First-principles data

Compound; Symmetry; System; Functional; VBM depth below vacuum [eV]
YAgTe2; P-421m; (001) surface, ending in 2 Te over Y, from the bulk band edges; r2SCAN+rVV10; 4.97
orthorhombic strontium indium phosphide (Sr5In2P6); Pbam; (100) surface plane, P termination above Sr, from the bulk band edges; r2SCAN+rVV10; 3.57